DFT results

1. B$_{2}$NP(11-20) slab (R3m), 8.7 Å slab: DFT-PBEsol surface formation energy 0.63 J/m^2
2. hexagonal NiSe(10-10) slab, 9.5 Å slab: DFT (LDA) electronic DOS in a window of about ±0.2 eV centered on the Fermi energy 0.731 states/eV per atom